First-principles data

Within PBEsol+SOC, KU2Se6 in Immm, No. 71 is found to have a net magnetic moment of 0.3 μB/atom.
Rb2KNF6 in Fm-3m, No. 225 was studied in r²SCAN, where its volume equals 16 Å³/atom.
LaCr2AlO6 in R3, No. 146 was studied in PBEsol+U (remark: not the ground state), where its net magnetic moment equals 0.6 μB/atom.
Within MS2, Ca2AlBiO6 in I4/m, No. 87 (remark: doubtful) is found to have a hole mass (harmonic mean over directions) of 1.721 m_e.
FeRuPt4Ni4 in P4mm, No. 99 (biaxially strained by -0.75% in the (110) plane) was studied in r²SCAN, where its density of states within about 0.2 eV of the Fermi level equals 0.971 states/eV per atom, its spin polarisation near the Fermi level equals -41.94 % and its largest spin moment on one atom equals 3.102 μB.
Within r²SCAN, Rb2CoF6 in Fm-3m is found to have a net magnetic moment of 0.6 μB/atom.
Within HSE06, Ru4NiSi5 in C2/m, No. 12 is found to have a formation energy of -0.6 eV/atom.
Within GLLB-SC, RbTe in P-62m, No. 189 (at p = 1 GPa) is found to have a theoretical smallest direct gap of 1.789 eV.